Computed values

| formula | system | method | remark | result |
|---|---|---|---|---|
| single H_Ru defect on a site 0.8 Å under the stepped (10-15) surface of Ru | vacancy formation included, H at the side of the vacancy | rev-vdW-DF2 | metastable, as the impurity lies lower away from the site | H z-coordinate relative to the top atoms of the clean slab (positive towards vacuum) -0.14 Å; H displacement from the ideal lattice site 1.86 Å; H–Ru nearest-neighbour distance 1.80 Å; net Bader charge of H -0.23 e; maximum host-atom displacement 0.08 Å |
| Si-terminated MnP-type RhSi(011) slab with H in a subsurface interstitial position | b < a < c, H adlayer at 10.1 nm⁻² (8/cell), most weakly held adatom, most stable subsurface site (≤ 2.15 Å), coadsorbed atoms left on the surface | rev-vdW-DF2 | - | H z-coordinate relative to the top atoms of the clean slab (positive towards vacuum) -1.51 Å; H–Rh nearest-neighbour distance 1.73 Å; distance between H and its nearest H neighbour in the adsorbed layer 3.61 Å; net Bader charge of H -0.08 e |